Computed values

PBEsol run on Sc2Ni2In (P4/mbm), (100) surface, 7.1 Å film finished: surface energy per unit area = 1.64 J/m^2